With PET-OMat-S (machine-learned potential), we obtain for Mn2IrGe [P4/mmm] a K$_{0}$ of 141 GPa.